When an O atom (bonded to 1 In and 2 Zn; to 1 In and 3 Zn without the defect; 3.70 Å from the defect) at interstitial H (charge -1; as a hydroxyl; nearest metals Zn at 2.7 Å, In at 2.7 Å, In at 2.8 Å, Zn at 2.8 Å and In at 3.0 Å) in a-InZnO (In:Zn = 1:1) is calculated with HSE06 on r2SCAN geometries (remark: such values missed their lab check; a learned potential made the glass; it may ionize in a larger cell; metals trap two of the electrons, and in HSE06 such forms are almost never as stable as charge +1; includes a lasting rearrangement of the glass), the NQCC C_Q for ¹⁷O is 3.78 MHz. We ran r2SCAN-D4//ωB97X-D3(BJ) on the ionizing electron–molecule collision e + Co(O<sub>2</sub>CH) → O<sub>2</sub>CH + Co⁺ + 2e in the gas phase (remark: not checked against measurements) and found that its E<sub>th</sub> (thermochemical, 0 K) is 11.65 eV. When the reaction C3H7O* + H* → iPrOH at a full inhibitor layer of isopropanol (bound by iPrOH + OH* → C3H7O* + H2O; 3.6 per nm²) on a-Al<sub>2</sub>O<sub>3</sub> slab with 7.2 surface OH per nm² (1.11 nm² supercell) is calculated with transition-state theory on r2SCAN+rVV10 (remark: this method missed its lab check on layers' densities and losses; one patch of a glass that a learned potential made; the slab has a lower form), the log10 k<sub>des</sub> (k<sub>des</sub> in s⁻¹) for the gaseous product at 250 °C is 9.4. When rutile TiO2 with 1 Mg for Ti and 2 Sb for Ti in 8 formula units (lowest arrangement found, stress-free, space group Imm2) is calculated with r2SCAN+rVV10 (remark: not checked against measurements), the effective CN of Sb atoms is 6, the maximum displacement of antimony atoms from their ideal sites is 0.01 Å, the ⟨Mg–X⟩ bond length is 2.049 Å, the minimum Mg bond distance d<sub>min</sub> is 2.041 Å, the effective CN of Mg atoms is 6 and the maximum displacement of magnesium atoms from their ideal sites is 0.01 Å. When Si-terminated C49-TiSi<sub>2</sub>(021) with one Ti atom 4.2 Å below the surface replaced by F (axes a < c < b, F relaxes off the site) is calculated with RPBE on rescaled rev-vdW-DF2 geometries (remark: the same calculation in rev-vdW-DF2 missed its lab check on pure metals; the real surface would probably be partly covered by its own adatoms), the incorporation energy of F in place of Ti (F supplied by gaseous HF minus ½ H<sub>2</sub>, displaced atom going to crystalline Ti) is 4.83 eV and the E<sub>segr</sub> from a like site at 4.5 Å depth to this site (negative if exothermic) is 0.50 eV. When the point defect Sb<sub>Mo</sub> in 2H-MoS<sub>2</sub> (space group #194) is calculated with G0W0@r2SCAN + r2SCAN+rVV10 relaxation energies (remark: not converged with the cell's size; not checked against measurements), the (0/−1) thermodynamic transition level above the valence band edge is 0.30 eV. When N on O's site in amorphous In-Ga oxide (In:Ga = 2:1) (at an O site originally bonded to Ga at 1.81 Å, In at 2.14 Å, In at 2.28 Å, Fermi level at the conduction band minimum, against ½N2 and ½O2) is calculated with HSE06 (relaxed in HSE06) (remark: a learned potential made the glass; not checked against measurements, and a related check on crystals missed; one site in one model), the formation energy in charge state +1 is 5.37 eV, the formation energy in charge state 0 is 4.40 eV and the formation energy in charge state -1 is 4.06 eV. When an In atom (bonded to 4 O at 2.04 to 2.13 Å) in a-InGaZnO (In:Ga:Zn = 4:1:1) (defect-free quenched configuration #1) is calculated with LAK on r2SCAN geometries (remark: such values missed their lab check, which had only other elements; a learned potential made the glass), the ¹¹⁵In nuclear quadrupole coupling constant (C_Q) is -253 MHz. We ran HSE06 on r2SCAN+rVV10 geometries on a free-standing (-111) slab of monoclinic (P21/c) HfO<sub>2</sub> with 2 cation layers (equilibrium in-plane lattice, per-area values based on the as-cut area, adsorbate-free) (remark: not checked against measurements) and found that its surface energy σ (mean of both faces) is 1.02 J/m2, its E<sub>rel</sub> (reference: bulk monoclinic P21/c) is 696.2 meV per cation and its vacuum-level difference ΔE<sub>vac</sub> between the two sides (absolute value) is 0.00 eV. We ran PBEsol on wurtzite GaN with Zn on 4.17% of the cation sites and Nb on 2.08% of the cation sites (stress-free, one quasi-random Ga45Zn2NbN48 cell, uniform polarization reversal through the layered hexagonal structure) (remark: not checked against measurements) and found that its ferroelectric switching barrier is 420.4 meV per formula unit, its energy difference between the reversed and initial states at fixed dopant positions is 0.7 meV per formula unit and its ½ΔP on switching, c-axis component is 132.7 μC cm⁻². When gaseous NiF(dmap)⁻ (doublet, anion of: (1-dimethylamino-2-propoxo)fluoronickel) is calculated with ωB97X-D3(BJ), the stockholder (Hirshfeld) charge on Ni is -0.03 e, the stockholder (Hirshfeld) charge on F is -0.48 e, the Hirshfeld charge on the 1-dimethylamino-2-propoxo ligand is -0.49 e, the Hirshfeld N<sub>α</sub> − N<sub>β</sub> for the Ni atom is 0.94, the Hirshfeld N<sub>α</sub> − N<sub>β</sub> for the F atom is 0.01 and the Hirshfeld spin population on the 1-dimethylamino-2-propoxo ligand is 0.04. When Ge (space group #227) (uniaxial tension along [100] superimposed on a constant hydrostatic pressure of 8 GPa, other stress components relaxed, stress and strain relative to the hydrostatic state) is calculated with PBEsol, the true stress at 1% elongation is 1.02 GPa, the true stress at 2.5% elongation is 2.65 GPa, the true stress at 5% elongation is 5.42 GPa, the true stress at 7.5% elongation is 8.21 GPa, the true stress at 10% elongation is 10.9 GPa and the true stress at 12.5% elongation is 13.4 GPa. We ran r2SCAN+rVV10 on the reaction [C5H9O2]* + Hf(NMe2)4 → NMe2* + [C5H9O2]Hf(NMe2)3 (Hf(NMe2)4 = tetrakis(dimethylamido)hafnium) at a full inhibitor layer of pivalic acid (bound by tBuCOOH + NH2* → C5H9O2* + NH3; 3.4 per nm²), less one molecule per cell, on a-Si<sub>3</sub>N<sub>4</sub> with 4.3 NH<sub>2</sub>/nm² and 4.3 NH/nm² (1.16 nm² supercell) (remark: not checked against measurements; from a constrained structure, not a true saddle; its edge-sharing tetrahedra may be unusually reactive; one patch of a glass that a learned potential made; the slab has a lower form) and found that its transition-state energy referenced to the reactants at infinite separation is 2.83 eV and its activation barrier from the adsorbed state is 3.59 eV. We ran B2GP-PLYP-D3(BJ)//ωB97X-D3(BJ) on the gas-phase dissociative ionization e⁻ + Si(NMe2)(OH) → Si(NMe2)⁺ + OH + 2 e⁻ (remark: not checked against measurements) and found that its E<sub>th</sub> (thermochemical, 0 K) is 11.44 eV. When As on Mo's site at the top of the slip by 1/2[1-11] on (110) in Mo (space group Im-3m) is calculated with r²SCAN, the net atomic charge of As from Bader analysis, site nearest the fault plane is -0.86 e, the shortest interatomic distance from As at the site adjacent to the fault plane (closest site) is 2.682 Å, the Bader charge of As far from the fault is -0.85 e, the nearest-neighbor distance of As far from the fault is 2.747 Å and the relaxation volume far from the fault is -1.5 Å^3. When heavily antimony-doped β-Ga<sub>2</sub>O<sub>3</sub> (C2/m) with dopants occupying 4.17% of the gallium sites (1.6×10²¹ atoms/cm³) (neutral dopant in a periodic supercell, site coordinated by 6 O, undoped r2SCAN lattice parameters, C<sub>s</sub> site symmetry, without SOC) is calculated with TASK on r2SCAN geometries (remark: not checked against measurements; another form is close in energy, and other methods may prefer it; one dopant per cell can't show mixed charge states), the number of mobile carriers per dopant in the bands of the host is 0.00. When the reaction Ga* + 3 F* + 2 iPrOH(g) → Ga vacancy + GaF(OiPr)2(g) + 2 HF(g) at a top Ga atom (originally bonded to 3 F and 2 O) on fluorinated β-Ga<sub>2</sub>O<sub>3</sub>(010) with 11.6 F/nm² (1.37 nm² surface cell) is calculated with ωB97M-V//r2SCAN+rVV10 (remark: r2SCAN+rVV10 missed its lab check on which materials etch; the surface is metastable, as it has a lower form), the energy change of the overall reaction per etched atom is 5.27 eV. We ran ωB97M-V/SMD//B3LYP-D4 on Ge-Si scission by HO<sub>2</sub>⁻(aq) (no O-O scission in the anion, SiGe modeled as the cluster GeH<sub>2</sub>(SiH<sub>3</sub>)-SiH<sub>3</sub>) (direct reaction in 1 M etchant without forming an adduct, 3 extra explicit solvent waters) (remark: this method missed its lab check; no saddle was found, so a constrained structure stands in for it) and found that its free energy of activation for step 1 (Ge-Si bond rupture with Ge-O bond formation) relative to the separate reactants at 25 °C is 118.7 kJ/mol. We ran r2SCAN-D4/SMD//B3LYP-D4 on the aqueous cleavage of the Si-As bond of Si(OH)3-AsH2 (a cluster model of arsenic-doped silicon) by F⁻ (3 extra explicit H2O, [etchant] = 1 M, associative pathway) (remark: this method missed its lab check; in ωB97M-V/SMD it lies below a neighboring minimum, so is no barrier from that side) and found that its Gibbs free energy of TS2 (Si–As bond cleavage) relative to the separated reactants at 25 °C is 22.1 kJ/mol. We ran scalar-relativistic Hartree-Fock on the Mo–Os pair (neutral atoms, isolated) (lowest-energy electronic solution found, head-on encounter, energy as E<sub>CM</sub>) (remark: not checked against measurements; lacks spin-orbit coupling, which matters here) and found that its minimum approach distance at an energy of 3 eV is 1.975 Å, its minimum approach distance at an energy of 10 eV is 1.651 Å, its minimum approach distance at an energy of 30 eV is 1.413 Å and its minimum approach distance at an energy of 100 eV is 1.169 Å. We ran r²SCAN on an In atom (neighbours O at 2.20, 2.23, 2.23, 2.25, 2.30 and 2.44 Å; H at 1.88 Å; nearest metal Zn at 3.08 Å; 1.88 Å from the defect) at interstitial H (charge -1; as H on metal; nearest metals In at 1.9 Å, In at 1.9 Å, In at 2.5 Å, In at 2.8 Å and Zn at 3.3 Å) in a-InGaZnO (In:Ga:Zn = 5:1:3) (remark: not checked against measurements; a learned potential made the glass; usually not the lowest form at this charge; without the cell's charged background, about 0.2 eV higher per unit of positive charge; with the core hole its sign may differ) and found that its initial-state ΔBE(In 1s) vs. the In mean in the defect-free film is 0.03 eV and its change in the atom's initial-state In 1s binding energy on introducing the defect is 0.16 eV. We ran RPBE//rev-vdW-DF2 on AlHI2 adsorbed on Al/Rh-terminated RhAl(110) (remark: the same calculation in rev-vdW-DF2 missed its lab check on binding energies; a bond is so stretched that an adsorbate may be little more than its pieces; some starts fell apart, so it may be short-lived) and found that its free energy of adsorption with harmonic vibrational contributions at 200 °C and 10 Pa is -0.51 eV, its free energy of adsorption with harmonic vibrational contributions at 300 °C and 10 Pa is -0.25 eV and its free energy of adsorption with harmonic vibrational contributions at 400 °C and 10 Pa is 0.01 eV. When the point defect B<sub>Si</sub> in 4H-SiC (space group #186) (hexagonal Si site, spin moment 1 μB in charge state 0 and 0 μB in charge state -1) is calculated with HISS (remark: this method missed its lab check), the (0/−1) thermodynamic transition level above the valence band edge is 0.67 eV and the (0/−1) thermodynamic transition level below the conduction band edge is 3.01 eV. In experiments on SiC (4H, P63mc), the defect level above the valence band is 300 meV, or 0.3 eV (for B, acceptor, shallowest site) and the defect level above the valence band is 300 meV, or 0.3 eV (for B, acceptor, shallowest level). We ran r²SCAN on orthorhombic Pca2₁ ZrO<sub>2</sub> (monodomain (001) film at a biaxial strain of +1%, Voigt axes set with 1 on the long axis and 3 on the polarization vector counted from the fluorite structure) (remark: not checked against measurements) and found that its effective piezoelectric coefficient d<sub>33</sub>,f of a clamped film along the film normal is -5.01 pm/V.